When NiCo2FeB2 (Cm) is calculated with PBEsol, the mean distance from the Fe site to its 15 nearest neighbours is 2.443 Å.